DFT results

r2SCAN+rVV10 run on Y2Mn3Te3O18 (R-3c) (remark: the magnetic order is undecided) finished: largest local moment = 2.43 μB, volume magnetization μ0M = 0.00 T, energy of the lowest non-ferromagnetic order relative to the ferromagnetic state = -3 meV per magnetic atom
r²SCAN run on Y2Ni6Rh6As8H (P1, no. 1), nonmagnetic calculation finished: mass per unit volume = 8.90 g/cm³, cohesive energy Ec = 4.66 eV atom⁻¹, electronic DOS g(EF) = 0.458 per eV per atom